First-principles data

tetragonal PtSO₄ (space group P4₂/m, No. 84); HSEsol; calculated min. direct gap 4.51 eV; calculated fundamental gap including spin–orbit effects 4.09 eV; density ρ 5.84 g cm⁻³; E_compound − E_competing phases -71 meV atom⁻¹